Calculated properties

NbMoWSe6 (Cm, no. 8); vdW-DF2 (remark: doubtful: it includes the strain energy of another functional's geometry); enthalpy of mixing ΔH_mix from the Cm end members NbMo2Se6 and NbW2Se6: -1.647 meV per atom